When K3Cu2F7 (Immm) is calculated with HSE, the calculated least direct gap is 3.75 eV and the density is 3.53 g/cm³.
When As₂NaO₇Sc (No. 5) is calculated with r²SCAN, the net moment is 0.0 μB per atom.
We ran HSE on Bi₂Ge₇Te₁₀ (No. 160) and found that its calculated least direct gap is 0.36 eV.
We ran r²SCAN on Ag₂LiPS₄ (No. 121) and found that its net moment is 0.0 μB per atom.
We ran r²SCAN on TlAlTe2 (C2) (no spin) and found that its density is 5.66 g/cm³ and its cohesive energy is 3.06 eV/atom.
When Br₅Fe₂O₃Rb₅ (No. 166) is calculated with r2SCAN+rVV10, the energy of formation is -1.8 eV per atom.
We ran DD-r2SCANH with spin-orbit coupling on CuNaTe (No. 129) and found that its calculated band gap is 1.8 eV.
We ran r²SCAN on FeGeMn (No. 129) and found that its net moment is 1.8 μB per atom.
We ran r²SCAN on Ba₂CsNaO₉U₂ (No. 164) and found that its density is 6.99 g/cm³, its energy above competing phases is 43 meV/atom and its cohesive energy is 5.90 eV/atom.
We ran r2SCAN+rVV10 on BrMoS (No. 216) and found that its calculated least direct gap is 1.12 eV.
When Cr5SBr8 (C2/m) (transition: Néel) is calculated with r2SCAN fit to orders, the Curie-Weiss temperature by the fit to orders is -258 K.
We ran HSE06+D3 on copper antimony disulfide (CuSbS₂) (No. 62) and found that its net moment is 0.0 μB per atom.
When KORb (No. 215) is calculated with r²SCAN, the electronic permittivity is 3.10, the lowest optical vibration at Γ is 37 cm⁻¹ and the highest vibration at Γ, with the longitudinal shift is 326 cm⁻¹.
We ran r²SCAN on MgOs2Si2 (I4/mmm) and found that its density is 9.64 g/cm³, its energy above competing phases is 56 meV/atom, its cohesive energy is 5.78 eV/atom and its states at Fermi level is 0.27 per eV per atom.
When CsFeSSe (No. 12) is calculated with HSE, the calculated band gap is 2.3 eV.
When Li7Co3O10 (P-1) is calculated with r2SCAN+U, the volume is 8 Å³ per atom.